Calculated properties

- wurtzite AlN with Zn on 8.33% of the cation sites and Ti on 8.33% of the cation sites, (0001) film at -1% biaxial strain, one quasi-random Al40Zn4Ti4N48 cell, single domain: LDA (remark: not checked against measurements) stiffness coefficient C11 379 GPa, stiffness coefficient C12 162 GPa, stiffness coefficient C13 125 GPa, stiffness coefficient C33 348 GPa, stiffness coefficient C44 99 GPa